Simulation summary

Within r²SCAN with half a core hole, an O atom (neighbours Ga at 1.88 Å (which has 4 O), Zn at 1.97 Å (4 O), In at 2.05 Å (5 O); 2.72 Å from the defect) at an O vacancy (charge 0; the missing O was bonded to 1 In and 2 Ga; nearest metals Ga at 1.5 Å, In at 1.9 Å, Ga at 2.2 Å, Ga at 3.4 Å and Ga at 3.5 Å) in a-In–Ga–Zn–O with cation ratio In:Ga:Zn = 3:2:1 (remark: such values missed their lab check; a learned potential made the glass) is found to have a change in oxygen K-edge X-ray absorption onset energy from that of the same atom without the defect of -0.03 eV and a shift in the center of gravity of the O K-edge absorption relative to the same atom without the defect of -0.18 eV.